one adsorbed Cu atom at an A-type step (square microfacet) of Cu(111) with an alternating Cu–Mg step edge by transition-state theory on PBEsol with r2SCAN+rVV10's prefactor (remark: the same calculation in r2SCAN+rVV10 missed its lab check on barriers; the adatom is metastable, as it's lower once it enters or rearranges the surface; the added element's arrangement is assumed) => Γ_edge per path for hops along the step foot at 25 °C 450000 s⁻¹, Γ_edge per path for hops along the step foot at 100 °C 1.1e+07 s⁻¹, Γ_edge per path for hops along the step foot at 250 °C 3.9e+08 s⁻¹, Γ_edge per path for hops along the step foot at 400 °C 2.9e+09 s⁻¹